{"formula": "SiC", "sg": "F-43m, No. 216", "case": "Si_i at the Si core of the Lomer edge dislocation, Burgers vector 1/2⟨110⟩, line along ⟨110⟩, glide plane (001), core structure: 5/7 ring, one defect per 12.3 Å of line", "xc": "r²SCAN", "remark": "an electronic state is unsure; the crystal between the cell's cores is strongly sheared", "distance of the lowest-energy site from the dislocation core centre, charge state +1 [angstrom]": 0.9, "Voronoi excess volume, before segregation, of its most favourable core site at charge +1 [%]": 18.5}